Formula & System & Functional & Remark & Energy required to desorb the volatile reaction product [eV] \\
\hline
α-cristobalite SiO2(101) at 4.9 NH2/nm² & etch step (*O)3Si(NH2) + H2O(g) → (*O)3Si(OH) + NH3(g) (H2O replacing NH2), 1.63 nm² cell & RPBE//r2SCAN+rVV10 & not checked against measurements; a better way to the gas may need less; the surface is metastable, as it has a lower form & -0.03 \\